Crystal	Symmetry	Theory	Result	measured
Nb-Ni-Al compound NbNi4Al	C2/m	DFT-r2SCAN	L* value 75; colour parameter a* 2; yellowness (b*) -6; C* 6	-
SrLa5In3	P-62m	DFT-r2SCAN	logarithmic volume derivative of the magnetic moment 0.68; bulk modulus 39.1 GPa	-
Cu2Mn3O8 (copper manganese oxide)	C2/m	r²SCAN+U	E_above_hull 13 meV atom⁻¹; density 5.33 g/cm³	density = 5.23 g/cm³ (monoclinic, single crystal, directly measured density, not X-ray)
BaNi2Si2 (barium nickel silicide)	Cmcm	DFT-r2SCAN	nearest-neighbour Ni–Si distance 2.24 Å; nearest-neighbour Ba–Ni distance 3.34 Å	-
Ta3AlB4 (tantalum aluminum boride)	Pmmm	DFT-r2SCAN	mean imaginary part of the interband dielectric function from 800 to 2500 nm 29	-
Ca2RhO4	Cmmm	DFT-r2SCAN	density 4.15 g/cm³	-
Pa6P2Te3S	C2/m	r²SCAN+rVV10	E_form -1.17 eV/atom	-
La2PdSi3	Imm2	DFT-r2SCAN	V_zz(Pd) 18.1 ×10²¹ V/m²; asymmetry parameter of the electric field gradient at Pd 0.09; abs(C_Q) for Pd 290 MHz; highest ν_NQR(Pd) 86.7 MHz	-
Cs2LiVS4 (cesium lithium vanadium sulfide)	Fddd	r²SCAN+rVV10 shifted to the HSE06 gap	RI at 589 nm (along a) 2.39; refractive index for 589 nm light polarised parallel to the b-axis 2.30; refractive index n_c at 589 nm 2.26	-
LaCoGa3	I4mm	DFT-r2SCAN	modulus of rigidity 48.3 GPa; Young's modulus E 122 GPa; Poisson's ratio 0.26; density 7.13 g/cm³; bulk modulus 85.2 GPa; universal anisotropy index A^U 0.25	-
Y-Mg compound YMg	P4/nmm	DFT-r2SCAN	occupation n_4d per Y atom 2.3; occupied Y 4d band center relative to the Fermi level -0.89 eV	-
K3Co2Br8 (potassium cobalt bromide)	R-3m	r²SCAN+U+rVV10	mean atoms-in-molecules (AIM) charge on K 0.88 e; mean atoms-in-molecules (AIM) charge on Co 1.08 e; mean atoms-in-molecules (AIM) charge on Br -0.60 e	-